HISS run on interstitial H near the interface of SiO2 on Si(001), 0.5 Å into the Si from interface 1, bonded to 1 O at charge +1, bonded to 1 Si at charge -1, Fermi level at the VBM of Si, against H2 molecules (remark: one site in one model; not checked against measurements) finished: ΔEf, charge state 0 = 1.35 eV